Calculated properties

pristine am-Al2O3 surface, surface Al atom (bonded to 3 O, and to O of the adsorbate; 0.6 Å below the adsorbate-free surface's top heavy atom) beside reacted MeOH (split into CH3O (on Al) and H (on O)), adsorbed at an areal density of 0.90/nm² by r2SCAN ΔSCF on r2SCAN+rVV10 geometries (remark: one small patch, and a learned potential made the glass; its calibration, in a metal, may not carry over; other products may be lower) => core-level Al 2p3/2 binding energy (from the vacuum level of the adsorbate-free surface, calibrated to one measured line) 80.00 eV
titanium [P6_3/mmc], freestanding 3.94 nm (0001) film, number of atomic layers: 17, T: 300 K, transport axis: [1-100] by RPBE on rescaled r2SCAN geometries (remark: not checked against measurements; functionals differ widely on its moments) => ballistic conductance per width (Fermi level shifted by -0.2 eV) 28.4 G₀/nm, ballistic conductance per width (Fermi level shifted by -0.1 eV) 28.0 G₀/nm, ballistic conductance per width (Fermi level shifted by +0.1 eV) 37.8 G₀/nm, ballistic conductance per width (Fermi level shifted by +0.2 eV) 50.3 G₀/nm
hafnium zirconate [Pc], F-on-O substitution complexed with a Si-on-Hf substitution, polar orthorhombic phase, Hf and Zr in alternate (001) planes, charge -1, at a 4-fold site of O, C1 symmetry, atom: the defect's F, with 1 Hf, 2 Zr and 3 O as neighbours by RPBE at r2SCAN's lattice => single-atom (Einstein) wavenumber (stiffest axis, with all other atoms held) 479 cm-1
gaseous Sb(SiMe3)2, name: bis(trimethylsilyl)antimony by binary-encounter-Bethe (BEB) theory on G0W0 levels//ωB97X-D3(BJ) (remark: this method missed its lab check) => peak total electron-impact ionization cross section 32.6 Å²
OH-covered monoclinic HfO2(-111) (2.3 terminal OH nm⁻², 2.3 bridging OH nm⁻²), band of the O-H stretch of hydrogen-bonded OH bonded to two Hf (one mode per cell) at the reacting site before the step OH* + MeSO3H → O3SMe* + H2O, A_cell = 1.3 nm² by rev-vdW-DF2 (remark: such values missed their lab check in r2SCAN+rVV10) => harmonic wavenumber 2949 cm-1
reaction Zr(N(CH3)2)3(Cp)* → Zr(cyclo[CCHCHCHCH])(N(CH3)2)3* + H* on Si-terminated ZrSi2(021) (axes c < a < b) by rev-vdW-DF2 (remark: this method missed its lab check) => activation barrier from the adsorbed reactant 0.52 eV, energy of the transition state relative to the gas-phase reactant -0.85 eV
CH3 on C6H6/Mo(110) at a precoverage of 1.7 C6H6/nm², lateral cell area: 1.75 nm² by RPBE//rev-vdW-DF2 (remark: the same calculation in rev-vdW-DF2 missed its lab check on clean surfaces) => adsorption energy (negative if bound) -1.84 eV
am-SiO2 with 4.1 F per nm² of surface, etch step (*O)2SiF2 + CF3(g) → (*O)SiF2• + *OCF3 (CF3• breaking the Si-O back bond, from the O side; once the site has reacted with 1 HF), initial first coordination shell of one Si: F at 1.56, 1.57 Å and O at 1.60, 1.60 Å, in-plane cell area 1.45 nm² by transition-state theory on ωB97M-V//r2SCAN+rVV10 with a CCSD(T) cluster correction (remark: this method missed its lab check on barriers; one patch of a glass that a learned potential made; one site of one small amorphous model; semilocal DFT tends to lower or remove radicals' barriers; the surface is metastable, as it has a lower form) => log10 of the rate constant of crossing the barrier in s⁻¹ (from the adsorbed state, 25 °C) -54.6, log10 of the rate constant of crossing the barrier in s⁻¹ (from the adsorbed state, 250 °C) -26.1, log10 of the rate constant of crossing the barrier in s⁻¹ (from the adsorbed state, 600 °C) -10.9
aqueous GeH(SiH3)2-OH + HF reaction (Ge–O cleavage, SiGe cluster model), 3 extra explicit H2O, [etchant] = 1 M, associative pathway by ωB97M-V/C-PCM//B3LYP-D4 (remark: this method missed its lab check; the change with temperature is unreliable) => log10 of the Eyring rate per bond in s⁻¹ (80 °C, 1 mol/L of etchant) 1.2
amorphous In-Zn-O with In:Zn = 5:1, O atom (neighbours In at 2.10 Å (which has 5 O), In at 2.11 Å (6 O), In at 2.14 Å (5 O), In at 2.34 Å (6 O); 2.11 Å from the defect) at an O vacancy (charge +2; the missing O was bonded to 4 In; nearest metals In at 2.1 Å, In at 2.4 Å, In at 2.6 Å, In at 3.1 Å and In at 3.1 Å) by LAK on r2SCAN geometries (remark: such values missed their lab check; a learned potential made the glass; the sign means little, as η is near 1) => quadrupole coupling C_Q of ¹⁷O 2.60 MHz, field-gradient asymmetry η 0.89
amorphous Al2O3 on amorphous In3GaZn2O8, added F atom (bonded to 2 Al at 1.78 to 1.87 Å with an angle of 132°; 1.8 Å into the amorphous Al2O3 from the interface) at an O vacancy with added F (charge +1; 1.8 Å into the amorphous Al2O3 from the interface) in a stack by PBEsol ΔSCF on HSE06 geometries (remark: atoms' shifts narrowly missed their lab check; one small model of the interface; includes a wider rearrangement of the stack) => core-level F 1s binding energy (on a scale that puts the mean O 1s line of the amorphous Al2O3 at 531 eV, calibrated to one measured line of each element) 686.81 eV
HfB2 [P6/mmm], Co migration by the vacancy mechanism, on Hf's site, paired with a vacancy of Hf by r2SCAN meta-GGA (remark: this method missed its lab check; may not be converged with the cell's size; an upper bound) => activation energy of diffusion at a fixed vacancy concentration 4.78 eV